clean amorphous InGaZnO4 surface, Ga atom (in C2H6Ga; bonded to 2 C, and to 2 O of the surface) of reacted GaMe3 (split into C2H6Ga (on O) and CH3 (on Ga)), adsorbed at a surface density of 0.86 × 10¹⁴ per cm² by r2SCAN ΔSCF on r2SCAN+rVV10 geometries (remark: its lab check passed, but had no case like this; one small patch, and a learned potential made the glass; its calibration, in a metal, may not carry over; other products may be lower) => Ga 2p3/2 BE (vs. E_vac of the adsorbate-free surface, one-point calibration to experiment) 1123.01 eV